At the r2SCAN with spin-orbit coupling, by independent particles and with the shift to HSE06's gap level, Cd<sub>7</sub>Zn<sub>8</sub>SnTe<sub>12</sub>Se<sub>4</sub> [P1] (gap: HSE06, wavelength: 589, thickness: 500) shows a spread of the onset of absorption between polarisations with spin-orbit coupling of 0.00 eV, a limiting solar efficiency of a film 500 nm thick with spin-orbit coupling of 12.7 % and an electronic permittivity by independent particles with spin-orbit coupling of 7.60.